Calculated properties

Crystal; System; Functional; Remark; Result
amorphous oxide of Ga and Zn in the atomic ratio 1:1; "Zn atom (bonded to 4 O; 3.03 Å from the defect) at interstitial H (charge +1; as a hydroxyl; nearest metals Ga at 2.3 Å, Ga at 2.3 Å, Zn at 2.4 Å, Ga at 2.7 Å and Zn at 3.0 Å)"; DFT (r2SCAN); "such values missed their lab check; a learned potential made the glass; includes a lasting rearrangement of the glass; the sign means little, as η is near 1"; "quadrupole coupling C_Q of ⁶⁷Zn 20.2 MHz; field-gradient asymmetry η 0.98"
amorphous Ga-Zn oxide (Ga:Zn = 1:5); "Zn atom (neighbours O at 1.80, 1.84 and 2.06 Å; nearest metal Ga at 2.75 Å; 2.06 Å from the defect) at an O vacancy (charge +2; the missing O was bonded to 1 Ga and 3 Zn; nearest metals Ga at 2.0 Å, Zn at 2.1 Å, Zn at 2.6 Å, Zn at 2.7 Å and Ga at 3.2 Å)"; LAK on r2SCAN geometries; "such values missed their lab check; a learned potential made the glass; the sign means little, as η is near 1"; "quadrupole coupling C_Q of ⁶⁷Zn 51.6 MHz; field-gradient asymmetry η 0.92"
amorphous In-Ga-Zn-O (In:Ga:Zn = 4:2:3); "Zn atom (bonded to 4 O; 3.85 Å from the defect) at an O vacancy (charge 0; the missing O was bonded to 1 In, 1 Ga and 1 Zn; nearest metals Ga at 1.7 Å, Zn at 1.9 Å, In at 2.4 Å, Zn at 3.0 Å and Zn at 3.5 Å)"; LAK on r2SCAN geometries; "such values missed their lab check; a learned potential made the glass"; quadrupole coupling C_Q of ⁶⁷Zn 17.7 MHz
amorphous oxide of In and Zn in the atomic ratio 2:1; "Zn atom (bonded to 3 O and 1 H; to 4 O without the defect; 1.72 Å from the defect) at an O vacancy holding one H (charge +1; as H on metal; the missing O was bonded to 2 In and 2 Zn; nearest metals Zn at 1.8 Å, Zn at 2.0 Å, In at 2.1 Å, In at 3.0 Å and In at 3.7 Å)"; DFT (r2SCAN); "such values missed their lab check; a learned potential made the glass; includes a lasting rearrangement of the glass"; "quadrupole coupling C_Q of ⁶⁷Zn 20.5 MHz; field-gradient asymmetry η 0.88"